Computed values

Task: estimate the DFT-PBEsol result for Fe5CuSe6 in R-3.
Answer: net moment 0.90 μB/atom